DFT results

Formula, Space group, Case, Theory, Remark, Result
O4 Ti1 W1 (100), "P21212, #18", 11.6 Å thick film, SOGGA, -, work function Φ 5.11 eV
Bi2Te2Se, P21/m, "(010) surface, 8.7 Å film", HSE06, "doubtful: the cells may differ in a second way, such as a distortion that only some of them made, so their differences needn't come from the stated change", separation of the film's two opposite outermost atomic planes 8.800 Å
Co2 Ti3 W1, "P4/mmm, #123", -, r2SCAN, -, unit cell dimension a 3.040 Å; unit-cell parameter c 9.054 Å; theoretical density 8.838 g/cm3; average nearest-neighbour interatomic distance 2.607 Å; minimum nearest-neighbour distance 2.559 Å
As1 Ga4 In3 Sb6, "P1, #1", "neutral antisite arsenic on the gallium sublattice (site 1 of 4), 28 atoms per supercell, pure elements as reference", LDA, doubtful: it includes the strain energy of another functional's geometry, E_f 1.27 eV
ThNiAl, P-62m, "(10-10) surface, 6.0 Å film", HSE06, doubtful: it includes the strain energy of another functional's geometry, surface energy σ 1.60 J/m²
Cu2 Mg1 Rh1, "P4/mmm, #123", "neutral hydrogen in an interstitial position, 32 atoms per supercell, pure elements as reference", r2SCAN, -, E_f -0.34 eV
ordered Sr0.5Ca0.5AuSn (11-20), "P-3m1, #164", 9.6 Å thick film, HSE12s, doubtful: it includes the strain energy of another functional's geometry, surface energy σ 0.86 J/m²
Ba1 O4 W1 (001), "P21/m, #11", 7.3 Å thick film, r2SCAN, -, ionization energy 6.55 eV
Ba1 H6 Mg1 Sr1, "P3m1, #156", -, r2SCAN, -, heat of formation -0.55 eV per atom
Nb2 Ta5, -, "(101)-oriented slab, ≈10-Å-thick layer, film plane {710} in the underlying cubic frame", HSE06, -, "near-Fermi-level density of states (DOS, window half-width ≈ 0.2 eV) 0.785 states/eV per atom"
Co3 Cu4, "I4mm, #107", -, r2SCAN, -, magnetic moment per atom 0.79 Bohr magnetons per atom
ordered NbMo0.5W0.5B, "Pm, #6", -, vdW-DF-cx, doubtful: it includes the strain energy of another functional's geometry, ΔH_mix relative to NbMoB (Cmcm) and NbWB (Cmcm) -2.296 meV per atom
Ru1 Ta4 (100), "I4/m, #87", 3.6 Å thick film, PBEsol, -, "near-Fermi-level density of states (DOS, window half-width ≈ 0.2 eV) 0.972 states/eV per atom"
LiCuGa2Se4, I-42m, "Si substituting for Ga, 1 in 10", r2SCAN, -, ΔE_sub 2.00 eV
Hf2 N3 Ti2 (001), "C2/m, #12", 15.2 Å thick film, HSE06, doubtful: it includes the strain energy of another functional's geometry, surface energy σ 2.15 J/m²
C1 Cr1 N1 Nb1, "P4/mmm, #123", "neutral oxygen in an interstitial position, 32 atoms/cell", OFR2, -, "near-Fermi-level density of states (DOS, window half-width ≈ 0.4 eV) 0.360 states/eV per atom; M_tot per cell 0.003 μ_B; maximum local spin moment 2.537 μ_B"
NaBaAgSnSe4, I-4, "(100) surface, 7.4 Å film", r2SCAN+SOC, -, ionization energy 5.64 eV
Na2AgCl3, Fmmm, -, PBEsol, -, cell volume per atom 21.2 A^3/atom
Sb3 Sn1 Te4 Y8, "R-3m, #166", "neutral antisite tellurium on the antimony sublattice, 32 atoms/cell", r2SCAN, -, average outward displacement of the defect's nearest neighbors 0.048 Å; largest displacement of a host atom 0.052 Å
Co2 In3 (10-10), "P-3m1, #164", 11.3 Å thick film, PBEsol, -, "near-Fermi-level density of states (DOS, window half-width ≈ 0.2 eV) 1.042 states/eV per atom; spin polarization near the Fermi level -23.39 %; maximum local spin moment 1.049 μ_B"
MgIrZn, -, "(110) film, about 9 Å thick, with Al for the outermost Mg", HSE06, -, "near-Fermi-level density of states (DOS, window half-width ≈ 0.2 eV) 0.383 states/eV per atom"
Fr2 Te3, "Cc, #9", "arsenic replacing tellurium (5-fold site), 1 in every 18 substituted", DD-RSH-CAM, doubtful, theoretical maximum gap around the Fermi energy 0.916 eV; theoretical HOMO-LUMO gap 0.916 eV
K1 Se3 Tl1, "Cmc21, #36", -, PET-MAD-S 1.6+D3(BJ) (machine-learned potential), -, incompressibility 21 GPa
Al4 Pd9 Pt1, "P1, #1", middle one of the dopant pairs, r2SCAN+D3(BJ), -, "near-Fermi-level density of states (DOS, window half-width ≈ 0.4 eV) 0.343 states/eV per atom"